crystal & symmetry & system & method & remark & result \\
\hline
CuTiB & Cmcm & - & r2SCAN+D3(BJ)-ATM & - & D(E) averaged from about 0.4 eV below to about 0.4 eV above E$_{F}$ 0.298 states/eV per atom \\
Ni2Pt2AlSi7 & Fmm2 & - & GGA-PBEsol & - & D(E) averaged from about 0.4 eV below to about 0.4 eV above E$_{F}$ 0.211 states/eV per atom \\
Nb$_{3}$Ta$_{4}$C$_{7}$ & R$\bar{3}$m & Ge$_{C}$ center (site 2 of 4), x_Ge = 3.57% & GGA-PBEsol & - & D(E) averaged from about 0.4 eV below to about 0.4 eV above E$_{F}$ 0.331 states/eV per atom \\
BiZr$_{2}$Sc$_{2}$As & I4mm & Pb$_{Bi}$ center, 1/5 substitution & r²SCAN & - & D(E) averaged from about 0.4 eV below to about 0.4 eV above E$_{F}$ 0.844 states/eV per atom \\
nickel aluminate & I4$_{1}$/amd & Bi$_{Ni}$ center, 1/4 substitution & WC & - & D(E) averaged from about 0.4 eV below to about 0.4 eV above E$_{F}$ 0.300 states/eV per atom; degree of spin polarisation around E$_{F}$ -99.85 %; total magnetization of the cell 5 μ_B; largest single-site spin moment (m$_{max}$) 1.475 μ_B \\
perovskite AlTi$_{3}$C & - & - & r2SCAN+D3(BJ) & - & D(E) averaged from about 0.4 eV below to about 0.4 eV above E$_{F}$ 0.620 states/eV per atom \\
1T-VS2 & P-3m1 & Te substituting for V, 25% Te & LDA & - & D(E) averaged from about 0.4 eV below to about 0.4 eV above E$_{F}$ 0.557 states/eV per atom; degree of spin polarisation around E$_{F}$ 40.44 %; total magnetization of the cell 2.991 μ_B; largest single-site spin moment (m$_{max}$) 0.917 μ_B \\
NbPd5Zn & P4/mmm & Li substituting for Zn, 1 in 4 & GGA-PBEsol & - & D(E) averaged from about 0.4 eV below to about 0.4 eV above E$_{F}$ 0.396 states/eV per atom \\
Mg$_{4}$SrGe$_{3}$ & P4/mmm & neutral V$_{Ge}$ center (5-fold site), simulation box of 32 atoms & OFR2 & doubtful: the average over energy may be far from the value at the Fermi level itself, and can even change the other way & D(E) averaged from about 0.4 eV below to about 0.4 eV above E$_{F}$ 0.184 states/eV per atom \\
Zn$_{3}$La$_{2}$Ca & P4/mmm & neutral V$_{Ca}$ center, simulation box of 24 atoms & HISS & - & D(E) averaged from about 0.4 eV below to about 0.4 eV above E$_{F}$ 0.627 states/eV per atom \\
AlB2-type scandium diboride & - & Ga$_{Sc}$ center, x_Ga = 5.56% & r²SCAN & - & D(E) averaged from about 0.4 eV below to about 0.4 eV above E$_{F}$ 0.260 states/eV per atom \\
ZrMg$_{14}$Ca & P4/mmm & - & HSE & - & D(E) averaged from about 0.4 eV below to about 0.4 eV above E$_{F}$ 0.480 states/eV per atom \\